Formula, Symmetry, Case, Theory, Result
ordered Mg₀.₅Zn₀.₅Se, P4̄m2, +2.25% shear deformation between [100] and [001], QSGW, theoretical E_g^dir 3.707 eV
Ba2 Se6 Sn1 Ti1, Fm3̄m, -, PBEsol, cell volume per atom 27.2 Å³/atom
SrCaAu2P2, P-3m1, -, PET-MAD-S 1.6 (machine-learned potential), C44 31.86 GPa; ν_VRH 0.255; aggregate compressional wave velocity V_P 4.042 km/s; polycrystalline transverse sound velocity 2.317 km/s; elastic Debye temperature θ_D 273.4 K
Ta1 Ti3, I4/mmm, -, HSE06, N(E) within ~0.2 eV of E_F 1.030 states/eV per atom; average electron speed at the Fermi level 3.985 10⁵ m/s